First-principles data

gas-phase dissociative electron attachment e⁻ + IrCp(OH2) → IrCp⁻ + H2O; PBE0-D3(BJ)//ωB97X-D3(BJ) (remark: not checked against measurements; a ground state's spin is unsure); thermochemical threshold at 0 K -0.22 eV